First-principles data

With r2SCAN+rVV10, we obtain for the reaction [C5H9O2]* + Mo(CO)6 → [C5H9O2]Mo(CO)5* + CO at a full inhibitor layer of pivalic acid (bound by tBuCOOH + OH* → C5H9O2* + H2O; 2.8 per nm²), less one molecule per cell, on amorphous SiO2 surface bearing 4.1 OH groups per nm² (1.45 nm² supercell) (remark: an unconfirmed saddle; one patch of a glass that a learned potential made; the slab has a lower form) a TS bond length of the reacting Mo–O pair of 2.71 angstrom and a TS bond length of the reacting Mo–C pair of 2.86 angstrom.